DFT results

OCCH$_2$CC(O)O* fragmentation step giving CH$_2$CC(O)O* + CO* on an Ir(100) slab by harmonic transition-state theory on rev-vdW-DF2 (remark: this method missed its lab check on barriers) -> lg(k$_{fwd}$/s⁻¹) at 200 °C 5.9, lg(k$_{fwd}$/s⁻¹) at 300 °C 7.3, lg(k$_{fwd}$/s⁻¹) at 400 °C 8.3, log10 of the reverse rate constant in s⁻¹ at 300 °C, per site at unit coverages -0.8
the reaction O2* → 2 O* on Ru(0001) precovered with 2.9 PF3 per nm², 1.02 nm² cell by harmonic transition-state theory on r2SCAN+rVV10//rev-vdW-DF2 (remark: the same calculation in rev-vdW-DF2 missed its lab check on clean surfaces' barriers; an adsorbed state may be short-lived; the saddle is mainly another motion than the bond's breaking) -> lg(k$_{fwd}$/s⁻¹) at 200 °C 10.2, lg(k$_{fwd}$/s⁻¹) at 300 °C 10.6, lg(k$_{fwd}$/s⁻¹) at 400 °C 10.9
reaction Rh(MeCp)(chd)* → Rh(cyclo[CH2CHCHCHCHCH])(MeCp)* + H* on Rh(211) precovered with 7.3 CO per nm², 1.78 nm² cell, chd: 1,3-cyclohexadiene by harmonic transition-state theory on RPBE//rev-vdW-DF2 (remark: the barrier may be too low, as DFT didn't follow the whole path; may be too fast, as any rise to the separated fragments isn't counted; the reactant is unbound in this method, so this means little) -> lg(k$_{fwd}$/s⁻¹) at 200 °C 6.7, lg(k$_{fwd}$/s⁻¹) at 300 °C 7.9, lg(k$_{fwd}$/s⁻¹) at 400 °C 8.9
dissociation of adsorbed Mo(cyclo[CCHCHCHCHCH])(CO)3 into Mo(CO)3* and cyclo[CCHCHCHCHCH]* on Mo(110) by harmonic transition-state theory on rev-vdW-DF2 (remark: this method missed its lab check on barriers; an adsorbate's ring lies on the surface, and has nearly left its metal) -> lg(k$_{fwd}$/s⁻¹) at 200 °C 7.5, lg(k$_{fwd}$/s⁻¹) at 300 °C 8.3, lg(k$_{fwd}$/s⁻¹) at 400 °C 8.8